| Formula | System | Method | Remark | Result |
|---|---|---|---|---|
| intermediate of the gas-phase oxygen transfer WO3 + CO → WO2 + CO2 | singlet state, old and new bonds both present | ωB97X-D3(BJ) | - | r(W–O) of the scissile bond 1.97 angstrom; Mayer bond order for the tungsten–oxygen bond that undergoes cleavage in the reaction 0.84; carbon–oxygen distance for the bond that the reaction forms 1.35 angstrom; Mayer bond order for the carbon–oxygen bond established in the course of the reaction 0.93 |
| F/C54-TiSi$_{2}$(131) (atomic adlayer, Si/Ti-terminated surface, a < b < c) | 1.11 nm² surface supercell | rev-vdW-DF2 | the surface itself rearranges; lies above a mixture of thinner and denser layers in rev-vdW-DF2 | work function at a coverage of 14.5 per nm² 6.06 eV; q$_{Bader}$ per adsorbate (average, 14.5 nm⁻²) -0.81 e |